DFT results

transition-state theory on rev-vdW-DF2//r2SCAN+rVV10 (no better than guessing on published processes) predicts that the initial uptake of tetrakis(tert-butoxo)hafnium after the inhibitor 3-hexyne (100 Pa; a full layer wherever it stays) on clean Cu(111) vs. a-Si₃N₄ bearing 4.3 NH₂/nm² and 4.3 NH/nm² (precursor pressure of 10 Pa) (remark: this method missed its lab check on sticking probabilities; first steps on ideal surfaces, not a film's selectivity; one patch of a glass that a learned potential made; the limits are for a further step that takes 1 s or no time; the slab has a lower form; this approach missed its lab check on selectivity; uptake on Cu(111) is rough) has a lower estimate of log10 of the relative uptake rate, Cu(111) vs. Si₃N₄, at T = 350 °C of -4.1 and an upper limit of the common logarithm of the uptake rate on Cu(111) divided by that on Si₃N₄, 350 °C of 0.2.